α-cristobalite SiO₂ (101) with silanol number α_OH = 4.9 nm⁻² (single silanols), C atom (in C4H12NSi; bonded to 3 H and N; one of 2 alike) of the adsorbed product of the step O-H* + SiMe2(NMe2)2 → O-SiMe2(NMe2)* + HNMe2, coverage 0.61 × 10¹⁴ cm⁻² by r2SCAN+rVV10 (remark: the product may have lower forms) -> d_min(C–H) 1.09 angstrom, longest C-H bond distance 1.10 angstrom, bond length d(C-N) 1.47 angstrom, vertical distance above the highest heavy atom of the adsorbate-free surface 1.7 angstrom
amorphous InGaZnO4, Ga atom (bonded to 4 O at 1.80 to 1.92 Å), defect-free, quenched sample 1 by r2SCAN (remark: such values missed their lab check; a learned potential made the glass) -> ⁷¹Ga quadrupole coupling constant (C_Q) 12.8 MHz, electric field gradient asymmetry parameter 0.60